Simulation summary

Calculations on Be on Hf's site in monoclinic HfO2 (space group P21/c) (net spin 1 μB at charge -1 and 0 μB at charge -2) with r²SCAN (remark: it has rearranged away from the named sites; one charge is never the lowest (negative U); such values missed their lab check) yield an effective harmonic phonon energy of the q = -1 potential energy curve in the -1/-2 configuration coordinate diagram of 24 meV, a structural relaxation energy of the q = -2 state from the atomic positions of the q = -1 state of 1.20 eV, a Huang–Rhys factor S for relaxation in charge state -2 from the geometry of charge state -1 of 33, an effective harmonic phonon energy of the q = -2 potential energy curve in the -1/-2 configuration coordinate diagram of 31 meV and a full width at half maximum of the emission band at 0 K for electron capture at charge -1 of 0.57 eV.
Calculations on an interstitial fluorine atom in ZnGaInO4 (space group P2/m) (cation-ordered structure, total magnetic moment 2 μB for q = +1 and 1 μB for q = 0, metastable configuration at q = 0) with HISS (remark: the same atoms are lower as another defect; such values missed their lab check) yield an effective harmonic phonon energy of the q = +1 potential energy curve in the +1/0 configuration coordinate diagram of 24 meV, a structural relaxation energy of the q = 0 state from the atomic positions of the q = +1 state of 1.52 eV, a Huang–Rhys factor S for relaxation in charge state 0 from the geometry of charge state +1 of 57, an effective harmonic phonon energy of the q = 0 potential energy curve in the +1/0 configuration coordinate diagram of 24 meV and a full width at half maximum of the emission band at 0 K for electron capture at charge +1 of 0.47 eV.
Calculations on Cd on Si's site in β-Si3N4 (space group P63/m) (net spin 1 μB at charge +1 and 2 μB at charge 0) with r²SCAN (remark: the spin is unsure; a lower electronic state was found; one vibration describes it poorly; one charge would lose its carrier to a band; such values missed their lab check) yield an effective harmonic phonon energy of the q = +1 potential energy curve in the +1/0 configuration coordinate diagram of 72 meV, a Huang–Rhys factor S for relaxation in charge state 0 from the geometry of charge state +1 of 110, an effective harmonic phonon energy of the q = 0 potential energy curve in the +1/0 configuration coordinate diagram of 33 meV and a full width at half maximum of the emission band at 0 K for electron capture at charge +1 of 0.90 eV.
With r²SCAN, we obtain for As on Si's site next to a vacancy of O in alpha-quartz SiO2 (space group P3221) (net spin 1 μB at charge +2 and 0 μB at charge +1, in a metastable form at charge +2) (remark: one charge would lose its carrier to a band; such values missed their lab check) an effective harmonic phonon energy of the q = +2 potential energy curve in the +2/+1 configuration coordinate diagram of 24 meV, a structural relaxation energy of the q = +1 state from the atomic positions of the q = +2 state of 1.30 eV, a Huang–Rhys factor S for relaxation in charge state +1 from the geometry of charge state +2 of 34, an effective harmonic phonon energy of the q = +1 potential energy curve in the +2/+1 configuration coordinate diagram of 31 meV and a full width at half maximum of the emission band at 0 K for electron capture at charge +2 of 0.65 eV.